First-principles data

| Formula | Space group | System | Method | Remark | Result |
|---|---|---|---|---|---|
| amorphous Si3N4 (NH2: 4.3 nm⁻², NH: 4.3 nm⁻²) | - | C atom (bonded to H, O and C, and to N of the surface) of intact adsorbed MeCHO, coverage 0.86 per nm² | r2SCAN ΔSCF on r2SCAN+rVV10 geometries | not checked against measurements; one small patch, and a learned potential made the glass; the surface is metastable, as it has a lower form; at best metastable, as a reacted form is lower | core-level C 1s binding-energy shift (relative to C bonded to H, O and C in gaseous MeCHO) -2.97 eV; initial-state part of the C 1s shift (relative to C bonded to H, O and C in gaseous MeCHO) -0.73 eV; final-state (screening) part of the C 1s shift (relative to C bonded to H, O and C in gaseous MeCHO) -2.24 eV |
| amorphous InGaZnO4 quenched at 270 K/ps | - | O atom (neighbours Ga at 1.89 Å (which has 4 O), Zn at 1.92 Å (4 O), Zn at 2.12 Å (4 O), In at 2.29 Å (4 O); 3.18 Å from the defect) at an O vacancy (charge +1; the missing O was bonded to 2 In and 1 Zn; nearest metals Zn at 1.9 Å, In at 2.2 Å, In at 2.5 Å, Zn at 2.8 Å and Zn at 3.1 Å) | LAK on r2SCAN geometries | a learned potential made the glass; this form is never the stable one in HSE06 | net s spin on the atom (in its PAW sphere) 0.009 electrons; net p spin on the atom (in its PAW sphere) 0.067 electrons |
| amorphous hydrogenated silicon with 10 at.% hydrogen content (simulated as H12Si108) | - | reaction Si-H + H2O → Si-OH + H2 of one molecule with one Si-H bond, at one 1.5 Å bond picked as typical, with the attacked Si bonded to 2 H and 2 Si, and the leaving H to 1 Si, at the transition state | r2SCAN+rVV10 | a learned potential made the glass | Bader charge of the attacked Si 1.50 e; Bader charge of the leaving H -0.53 e; Bader charge of the molecule's O -1.37 e; Bader charge of the transferred H 0.48 e |
| reaction RuO(dmpd)* → RuO* + dmpd* on Ru(0001) | - | dmpd: 2,4-dimethylpentadienyl | rev-vdW-DF2 | this method puts whole depositions too far uphill | reaction energy (each species adsorbed separately) -0.04 eV |
| methylated amorphous SiO2 (a model of SiOCH), with 2.8 Si-CH3 and 1.4 OH per nm² | - | reaction O-H* + SiH(NMe2)3 → O-Si(NMe2)3* + H2 (SiH(NMe2)3 = tris(dimethylamino)silane), 1.45 nm² cell | rev-vdW-DF2//r2SCAN+rVV10 | r2SCAN+rVV10 missed its lab check on barriers; one patch of a glass that a learned potential made; the slab may have a lower form | activation barrier (from the adsorbed state) 1.76 eV; transition-state energy (relative to the separated reactants) 0.95 eV |
| Ge(001) with an overlayer of SiO2 | - | Ge atom (bonded to 1 H at 1.53 Å and 3 Ge at 2.44 to 2.50 Å; 0.7 Å into the Ge from the interface) in a stack | HSE06 ΔSCF | atoms' shifts narrowly missed their lab check; one small model of the interface | core-level Ge 2p binding-energy shift (relative to the mean line inside the Ge) 0.00 eV |
| a-In-Ga-O (In:Ga = 1:5) containing an H_i defect | - | - | HISS | a learned potential made the glass; not checked against measurements | standard deviation over sites of the transition level (+1/-1, counting only the hydride at -1) 0.21 eV |
| TiN | #225 | under a constant hydrostatic pressure of 4 GPa, in shear on (110) along [1-10], other stresses relaxed, stress and strain counted from the hydrostatic state | r2SCAN | past the first instability in r2SCAN | strain normal to the plane (at 14% shear strain) 2.8 %; strain normal to the plane (at 17.5% shear strain) 4.4 %; strain normal to the plane (at 21% shear strain) 6.2 %; strain normal to the plane (at 24.5% shear strain) 8.2 %; strain normal to the plane (at 28% shear strain) 10.3 % |
| Σ3 (112)[1-10] symmetric tilt grain boundary in diamond-cubic Si | - | - | r2SCAN | a lower structure may exist | shortest Si-Si distance 2.30 Å |
| the Σ35 (513)[11-2] symmetric tilt grain boundary in fcc Ir | - | - | r2SCAN | - | shortest Ir-Ir distance 2.55 Å |
| amorphous mixed oxide of indium, gallium and zinc in the atomic proportions 4:2:3 | - | Zn atom (bonded to 3 O and 1 H; to 4 O without the defect; 1.78 Å from the defect) at an O vacancy holding one H (charge -1; as H on metal; the missing O was bonded to 2 In and 2 Zn; nearest metals Zn at 1.8 Å, Zn at 1.9 Å, In at 2.1 Å, In at 2.5 Å and Zn at 3.6 Å) | LAK on r2SCAN geometries | such values missed their lab check; a learned potential made the glass; it may ionize in a larger cell; metals trap two of the electrons, and in HSE06 such forms are almost never as stable as charge +1 | quadrupole coupling C_Q of ⁶⁷Zn 21.8 MHz |
| gaseous 1,2,4,5-C6H2F4 | - | name: 1,2,4,5-tetrafluorobenzene | binary-encounter-Bethe (BEB) theory on Hartree-Fock orbitals with an ωB97M-V threshold | not checked against measurements | electron-impact ionization rate coefficient (Maxwellian electrons, kT = 2 eV) 2.2e-16 m³/s; electron-impact ionization rate coefficient (Maxwellian electrons, kT = 3 eV) 1.7e-15 m³/s; electron-impact ionization rate coefficient (Maxwellian electrons, kT = 5 eV) 1.1e-14 m³/s; electron-impact ionization rate coefficient (Maxwellian electrons, kT = 10 eV) 6.6e-14 m³/s |
| pre-reactive complex for the protonolysis reaction Al(CH3)2Cl + CH3OH → Al(CH3O)(CH3)Cl + CH4 in the gas phase | - | singlet | PBE0-D3(BJ)//ωB97X-D3(BJ) | not checked against measurements | enthalpy at 298 K relative to the separated reactants -92.3 kJ/mol |
| bcc Mo(110) / Zr-terminated P6/mmm Zr4Al3(10-10) junction | - | listed from the bottom up, matched at 12:3 surface cells, strained by up to 2.9%, close-packed rows parallel | LAK + Landauer transport | the same calculation in r2SCAN missed its lab check on sharp joins of pure metals; an idealized interface | specific resistance 4.12 fΩ m²; mean electron reflection probability (incident from the lower Mo) 85.1 %; mean electron reflection probability (incident from the upper Zr4Al3) 49.3 %; Landauer conductance per area 0.1631 ×10¹⁵ S/m² |
| gaseous MoOCl(NEtMe) | - | name: chloro(ethylmethylamido)oxomolybdenum | B2GP-PLYP-D3(BJ)//ωB97X-D3(BJ) | not checked against measurements; a ground state's spin is unsure | vertical ionization energy 7.92 eV; vertical electron affinity 1.09 eV; adiabatic electron affinity 1.25 eV |
| gas-phase abstraction pathway from SiCl4 + H to SiCl3 + HCl | - | - | transition-state theory with Eckart tunneling on r2SCAN-D4//ωB97X-D3(BJ) | - | log10 of the rate constant in cm³ molecule⁻¹ s⁻¹ (100 °C, high-pressure limit) -17.1; log10 of the rate constant in cm³ molecule⁻¹ s⁻¹ (200 °C, high-pressure limit) -15.6; log10 of the rate constant in cm³ molecule⁻¹ s⁻¹ (300 °C, high-pressure limit) -14.6; log10 of the rate constant in cm³ molecule⁻¹ s⁻¹ (400 °C, high-pressure limit) -13.9 |
| amorphous mixed oxide of indium, gallium and zinc in the atomic proportions 1:1:2 | - | Zn atom (neighbours O at 1.86, 1.90 and 1.96 Å; nearest metal Zn at 2.72 Å; 2.11 Å from the defect) at an O vacancy (charge +2; the missing O was bonded to 2 In and 2 Zn; nearest metals Zn at 2.1 Å, In at 2.1 Å, In at 2.5 Å, Zn at 2.7 Å and Zn at 3.3 Å) | LAK ΔSCF on r2SCAN geometries | not checked against measurements; a learned potential made the glass; without the cell's charged background, about 0.2 eV higher per unit of positive charge | core-level Zn 2p binding-energy shift (relative to its element's mean in the defect-free film) 0.95 eV |
| a-Al2O3 with an OH site density of 7.2 sites/nm² | - | 1,2,4-triazole adsorbed, 1.11 nm² cell, gas at 10 Pa | transition-state theory on ωB97M-V//r2SCAN+rVV10 | not checked against measurements; includes a surface proton's move; one patch of a glass that a learned potential made; the slab has a lower form | log10 of the equilibrium fractional coverage by the intact molecule, ignoring reactions (250 °C) -0.1 |
| bare Cu(111) | - | RuO4 adsorbed on a full inhibitor layer of ethanol (bound by EtOH → C2H5O* + ½ H2; 4.7 per nm²), 1.48 nm² cell | r2SCAN+rVV10 | the inhibitors move aside, over an unknown barrier | shortest distance from the molecule's O to the surface's Cu 1.95 Å; height of the precursor's Ru above the undisturbed layer's top heavy atom -0.8 Å; net Bader charge of the adsorbed molecule -2.06 e |
| rock salt Ga0.75Sc0.25N with compensating vacancies on 2.08% of the cation sites and compensating vacancies on 2.08% of the N sites | - | stress-free, one quasi-random Ga35Sc12N47 cell | LDA | - | lattice constant a 4.261 Å |
| dissociation step *CH3CH → *CH3 + *CH on the (110) facet of Mo | - | - | r2SCAN+rVV10//rev-vdW-DF2 | the same calculation in rev-vdW-DF2 missed its lab check | activation barrier from the adsorbed reactant 1.01 eV |
| wurtzite AlN with Mg on 25% of the cation sites and Zr on 25% of the cation sites, with the dopants filling whole columns along c | - | stress-free, Al24Mg12Zr12N48 cell | HSE06 | - | longitudinal sound speed along c at open circuit 8.08 km/s |
| water attack on a Si(OH)3-CH2SiH3 cluster representing SiC or SiCO with Si–C bond rupture in aqueous medium | - | no further explicit waters, etchant at 1 mol/L, direct path with no adduct | ωB97M-V/C-PCM//B3LYP-D4 | this method missed its lab check | Gibbs energy barrier at 25 °C (largest rise from the reactants or any minimum reached first) 205.7 kJ/mol; log10 of the Eyring rate per bond in s⁻¹ (25 °C, in pure water) -23.2 |
| AlN (wurtzite, P6_3mc) | - | stress-free, single domain | HSE06 | - | piezoelectric constant d33 5.3 pm/V; piezoelectric constant d31 -2.2 pm/V; piezoelectric constant d15 -2.6 pm/V; piezoelectric constant d33,f of a clamped film (along c) 4.02 pm/V |
| the gas-phase dissociation TeCl(NHMe) → TeCl + NHMe | - | - | ωB97M-V//ωB97X-D3(BJ) | not checked against measurements | bond dissociation energy at 0 K 2.14 eV |
| Cl atom loss from gaseous TiCl2(OH) to form TiCl(OH) | - | - | r2SCAN-D4//ωB97X-D3(BJ) | not checked against measurements | bond dissociation energy at 0 K 4.85 eV |
| an N dangling bond (backed by three Ga) with S in place of the N near the interface of Al2SiO5 on GaN(0001) | - | 1.2 Å into the GaN from interface 2, the N face, (000-1), of GaN against Al2SiO5 | HSE06 | one site in one model; shallow levels aren't counted | stable charge with the Fermi level at the VBM of GaN 1 e; stable charge with the Fermi level at the CBM of GaN 0.00 e |
| bare TiN(100) vs. amorphous SiO2 (4.1 OH nm⁻²) | - | initial uptake of MoCl5 after the inhibitor 1-hexyne (100 Pa; a full layer wherever it stays), precursor at 10 Pa | transition-state theory on r2SCAN+rVV10 (no better than guessing on published processes) | this method missed its lab check on sticking probabilities; first steps on ideal surfaces, not a film's selectivity; one patch of a glass that a learned potential made; the slab has a lower form; this approach missed its lab check on selectivity; uptake on SiO2 may be too low; uptake on TiN(100) is rough | log10 of the uptake rate on TiN(100) over that on SiO2 (250 °C) -1.4; log10 of the uptake rate on TiN(100) over that on SiO2 (400 °C) -1.2; log10 of the uptake rate on TiN(100) over that on SiO2 (550 °C) -1.1 |
| an O vacancy near the interface of GeO2 on Ge(001) | - | 0.6 Å into the amorphous GeO2 from interface 1, total charge 0, reaction: Ge-Ge + HF → Ge-F + H-Ge | HSE06 + transition-state theory with a kT/h prefactor | one path at one site in one model; the bonds that change differ from those named; may include a change elsewhere in the stack; the products have a lower arrangement; not checked against measurements | log10 of the zero-point-corrected reverse rate per second (at 125 °C) -9.1; log10 of the zero-point-corrected reverse rate per second (at 400 °C) 0.1 |
| Ge-Ge bond-breaking step in germanium etching by aqueous F⁻ (cluster model Ge(GeH3)2F-GeH3) | - | 3 further explicit waters, etchant at 1 mol/L, associative path | ωB97M-V/SMD//B3LYP-D4 | this method missed its lab check; no saddle was found, so a constrained structure stands in for it | electronic energy of the first transition state relative to the separated reactants (Ge-F forms) -30.9 kJ/mol |
| amorphous Ga2O3 | - | - | HSE06 | a learned potential made the glass | share of the highest filled state on Ga 5 %; share of the highest filled state on O 95 % |
| 4H-SiC | - | H_i, net spin 1 μB at charge 0 and 0 μB at charge -1, in a metastable form at charge -1 | HISS + one-dimensional multiphonon theory with HSE06 coupling | one charge is never the lowest (negative U); from an extrapolated curve; other routes probably dominate; such values missed their lab check badly, and real capture can be far faster | direct multiphonon capture cross-section at 300 K (hole capture at charge -1) 1.3e-19 cm² |